Formula, Case, Functional, Remark, Thermodynamically stable charge state across the entire band gap of Si [e]
an O vacancy with added NH near the interface of SiO2 on Si(001) (model 2), 1.4 Å into the amorphous SiO2 from interface 1, r²SCAN, one site in one model; shallow levels aren't counted, 0.00
P on Si's site near the interface of HfO2/SiO2 on Si(001), "depth 7.2 Å in the Si, upper (001) face against SiO2, interface 1", TASK, one site in one model; shallow levels aren't counted, 1